DFT results

Q: What does DFT-r2SCAN give for ScAlCO (P63mc)?
A: The average static dielectric constant is 18.6, the average polar optical phonon (POP) energy is 83 meV and the average phonon energy is 53 meV.

Task: estimate the DFT-r2SCAN result for BeAs2 (C2/c).
Answer: average static dielectric constant 11.8, average polar optical phonon (POP) energy 53 meV and average phonon energy 36 meV